Calculated properties

compound & case & theory & remark & BE(In 3d5/2) relative to E_vac of the surface prior to adsorption (single-line experimental calibration) [eV] \\
\hline
(111)-oriented bixbyite In2O3 with a bare surface & surface In atom (bonded to 5 O, and to Cl of the adsorbate; 0.8 Å below the adsorbate-free surface's top heavy atom) beside reacted ZrCl4 (split into Cl3Zr (on In and O) and Cl (on In)), coverage = 0.56/nm2 & r²SCAN ΔSCF on r²SCAN+rVV10 geometries & its lab check passed, but had no case like this; its calibration, in a metal, may not carry over; other products may be lower & 449.29 \\
bare InP(110) & surface In atom (bonded to 3 P, and to Si of the adsorbate; 0.2 Å below the adsorbate-free surface's top heavy atom) beside the adsorbed product of the step Si2Cl6 → SiCl3* + SiCl3* (SiCl3 = trichlorosilyl), coverage 0.68 per nm² & HSE06 ΔSCF on r²SCAN+rVV10 geometries & its lab check passed, but had no case like this; its calibration, in a metal, may not carry over; the product may have lower forms & 449.28 \\
bare a-Al2O3 surface & In atom (bonded to 2 C, and to O of the surface) of intact adsorbed InMe3, coverage = 0.90/nm2 & HSE06 ΔSCF on r²SCAN+rVV10 geometries & its lab check passed, but had no case like this; one small patch, and a learned potential made the glass; partly dissociated, with a bond stretched by over 18%; its calibration, in a metal, may not carry over; at best metastable, as a reacted form is lower & 450.97 \\
amorphous InGaZnO4 surface with OH at an areal density of 6.9 nm⁻² & In atom (bonded to 3 C, and to O of the surface) of intact adsorbed (3-dimethylaminopropyl)dimethylindium, coverage = 0.86/nm2 & r²SCAN ΔSCF on r²SCAN+rVV10 geometries & its lab check passed, but had no case like this; one small patch, and a learned potential made the glass; the surface is metastable, as it has a lower form; partly dissociated, with a bond stretched by over 18%; its calibration, in a metal, may not carry over; a bond of the surface opens & 448.55 \\